Simulation summary

[PET-OMat-S (machine-learned potential)] hexagonal AlCu₂Hf (No. 194): bulk elastic modulus = 130 GPa
[PBEsol] hexagonal BaLaZn₄ (No. 191): bulk elastic modulus = 41 GPa
[PBEsol] In2Al3P5 (R3m): bulk elastic modulus = 78 GPa
[MACE-MPA-0 (machine-learned potential)] cubic InLaMgZn (No. 216): bulk elastic modulus = 46 GPa
[PET-OMAD-S (machine-learned potential)] tetragonal AgAuGe₂La (No. 119): bulk elastic modulus = 92 GPa
[PET-MAD-S 1.6 (machine-learned potential)] NbW5CN5 (Pm): bulk elastic modulus = 309 GPa
[PET-OMat-S (machine-learned potential)] Hf5ZrRuS (P1): bulk elastic modulus = 121 GPa
[MACE-MPA-0 (machine-learned potential)] cubic AlFeRuTi (No. 216): bulk elastic modulus = 197 GPa
[PBEsol] cubic AuBa₂Sr₆ (No. 225): bulk elastic modulus = 14 GPa
[PBEsol] orthorhombic Ag₂Au₆Sn (No. 44): bulk elastic modulus = 142 GPa
[PBEsol] tetragonal O₁₀P₂TaV (No. 99): bulk elastic modulus = 103 GPa
[CHGNet 0.3.0 (machine-learned potential)] trigonal BaFeO₆Os (No. 149): bulk elastic modulus = 59 GPa
[MACE-MPA-0 (machine-learned potential)] CrMo2C2 (C2/m): bulk elastic modulus = 220 GPa
[PET-OMAD-S (machine-learned potential)] SrMg4Ga2 (Cmmm): bulk elastic modulus = 39 GPa
[PET-MAD-S 1.6 (machine-learned potential)] Si5CGe4 (I-4): bulk elastic modulus = 96 GPa
[PBEsol] monoclinic Ag₂Ba₄Pt (No. 12): bulk elastic modulus = 23 GPa
[MEAM (force field)] tetragonal Co₂Fe₃Ni (No. 99): bulk elastic modulus = 195 GPa
[PBEsol] monoclinic CFe₂Sn₂Y₂ (No. 12): bulk elastic modulus = 105 GPa
[PET-OMat-S (machine-learned potential)] tetragonal BaCo₄P₄Y (No. 123): bulk elastic modulus = 98 GPa
[EAM (force field)] tetragonal AgAu₄Ni (No. 123): bulk elastic modulus = 145 GPa
[MACE-MPA-0 (machine-learned potential)] hexagonal CdCu₃MgSi (No. 186): bulk elastic modulus = 96 GPa
[PET-MAD-S 1.6 (machine-learned potential)] CuAuSn (F-43m): bulk elastic modulus = 93 GPa
[PET-OMat-S (machine-learned potential)] Ti2Ni3Si4 (Cmce): bulk elastic modulus = 176 GPa
[PET-OMat-S (machine-learned potential)] monoclinic As₂BaHf (No. 12): bulk elastic modulus = 65 GPa